| Crystal | System | Method | Remark | Result |
|---|---|---|---|---|
| a-Al₂O₃ (7.2 OH/nm²) | reaction O-H* + MoOCl4 → O-MoOCl3* + HCl at a full inhibitor layer of aniline (bound by aniline + OH* → C6H6N* + H2O; 4.5 per nm²), 1.11 nm² cell, gas at 10 Pa | transition-state theory on rev-vdW-DF2//r2SCAN+rVV10 | not checked against measurements; from a constrained structure, not a true saddle; one patch of a glass that a learned potential made; the adsorbed precursor is ionized, so this holds only at about one per cell; the slab has a lower form; with estimated vibrations | log10 of net reaction events per site per second at 250 °C, disregarding competing reactions -27.3; log10 of net reaction events per site per second at 400 °C, disregarding competing reactions -21.3; log10 of net reaction events per site per second at 550 °C, disregarding competing reactions -17.5 |
| clean Ru(0001) surface | reaction Hf(NEtMe)4 → Hf(NEtMe)3* + NEtMe* (Hf(NEtMe)4 = tetrakis(ethylmethylamido)hafnium) at a full inhibitor layer of bis(dimethylamino)dimethylsilane (bound by SiMe2(NMe2)2 → SiC6H17N2* + ½ H2; 1.9 per nm²), less one molecule per cell,, 1.57 nm² cell, gas at 10 Pa | transition-state theory on optB88-vdW//r2SCAN+rVV10 | not checked against measurements; an unconfirmed saddle; the product can fall back, so it assumes a further step that takes 1 s; with estimated vibrations | log10 of net reaction events per site per second at 150 °C, disregarding competing reactions -13.3; log10 of net reaction events per site per second at 250 °C, disregarding competing reactions -13.7; log10 of net reaction events per site per second at 350 °C, disregarding competing reactions -14.8 |